Simulation summary

orthorhombic Mn3As2 (space group No. 26) by r²SCAN => theoretical energy gap 0.00 eV
tetragonal Cd2SnSe4 (space group No. 82) by HSE06 => theoretical energy gap 1.66 eV
orthorhombic RbCuFeF7 (space group No. 38) by r2SCAN+U => theoretical energy gap 1.58 eV
orthorhombic β-lithium metaaluminate by HSE06 => theoretical energy gap 6.89 eV
orthorhombic ordered Sn0.5Ge0.5S (space group No. 31) by r2SCAN+rVV10 => theoretical energy gap 1.05 eV
tetragonal CsIrF6 (space group No. 119) by r²SCAN => theoretical energy gap 0.59 eV
monoclinic Cs5Co2O7 (space group No. 14) by r2SCAN+U => theoretical energy gap 0.00 eV
monoclinic ThTe2I2 (space group No. 12) by HSE06 => theoretical energy gap 1.43 eV